Calculated properties

* CrMoO6 [Amm2]: PBE density of states within about 0.2 eV of the Fermi level 0.140 states/eV per atom